| Compound | Symmetry | System | Theory | Remark | Substitutional energy [eV] |
|---|---|---|---|---|---|
| trigonal Mg6PtGa2 | P31m | In(Mg) (13-fold site), on 1 of 36 sublattice sites | PET-OMat-S (machine-learned potential) | - | 0.22 |
| SnSi6C2Ge5 | R3m | Ga substituting for Si (site 5 of 6), 1 in 18 | mBEEF | doubtful: it includes the strain energy of another functional's geometry | 0.49 |
| tetragonal MgCr2Te4 | I41/amd | Zn(Cr), on 1 of 8 sublattice sites | PET-OMat-S (machine-learned potential) | - | 0.40 |
| monoclinic LiLaC2N4 | P21/m | Cd(Li), on 1 of 4 sublattice sites | r2SCAN | - | 4.33 |